First-principles data

Task: estimate the RPBE//rev-vdW-DF2 result for the reaction Rh(CH2CHCHCH2)(Cp)* + H* → Rh(CH2CHCHCH2)* + CpH* on Rh(111) precovered with 12.7 H per nm² (1.57 nm² cell) (remark: the clean surface's value is doubtful; the barrier may be too low, as DFT didn't follow the whole path; the clean surface's cell may differ in width).
Answer: ΔE_TS relative to the clean surface (gas-phase reference for both) 0.31 eV